When (001)-oriented polar orthorhombic Hf0.5Zr0.5O2 (space group Pca2_1) between short-circuited (110)-oriented tungsten electrodes (bcc tungsten constrained to the film's in-plane cell, ordered alloy 8 cationic layers thick, one domain, sharp interfaces, 1/2 surplus oxygen per outer-layer cation on the top-electrode side, polarization defined against cubic fluorite and pointing to that side) is calculated with PBEsol on r2SCAN+rVV10 geometries (remark: not checked against measurements), the shift of the top interface's electron barrier from the stoichiometric interface's is -0.44 eV.
We ran LDA on r2SCAN+rVV10 geometries on a shorted capacitor of wurtzite Al0.67Sc0.33N (0001) between Pt(111) electrodes (8 cation planes thick, ordered alloy with zigzag chains of the rarer cation, fcc Pt strained to fit the film, abrupt single-domain model, with Al in place of all the outermost cations at its top interface, polarized away from the top interface) (remark: not checked against measurements) and found that its shift of the top interface's electron barrier from the stoichiometric interface's is 0.08 eV.